Q: What does DFT (LDA) give for the (001) surface of IrPTe in P2_1/c, no. 14 (12.1 Å film) (remark: doubtful: the gap is so narrow that the bands may be crossed or inverted)?
A: The calculated Eg is 0.1 eV.

Q: What does HSEsol give for CrMnO2F2 in Cmmm (remark: doubtful)?
A: The calculated Eg is 1.3 eV.

Task: estimate the DFT (PBEsol) result for In substituting for Pb (site 3 of 7) in Pb7SSe4Te2 in Fmm2 (1 in 14) (remark: doubtful).
Answer: cell spin magnetic moment 0.332 μB and maximum spin magnetic moment on a single atom 0.084 μB

Q: What does DFT (PBEsol) give for an arsenic atom occupying a silicon lattice site (site 3 of 5) in Ti4Nb4Si5Ge3 in Pm, no. 6 (1 in 10)?
A: The DOS near EF (about ±0.4 eV) is 0.548 states/eV per atom.

Q: What does DFT (r2SCAN) give for the (10-10) surface of MgScAu2 in P63/mmc (11.8 Å film)?
A: The DOS near EF (about ±0.2 eV) is 0.621 states/eV per atom.

Q: What does AM05 give for an iodine atom occupying a tellurium lattice site (5-fold site) in Ge2SbTe4 in P-1, no. 2 (1 in 20) (remark: doubtful: it includes the strain energy of another functional's geometry)?
A: The substitution energy E_sub is -0.6 eV.

Q: What does HISS give for Mg3Pt7 in C2/m, no. 12?
A: The DOS near EF (about ±0.2 eV) is 0.489 states/eV per atom.

Q: What does HISS give for the (110) surface of NH4At in P-43m, no. 215 (6.2 Å film)?
A: The VBM depth below vacuum is 5.8 eV.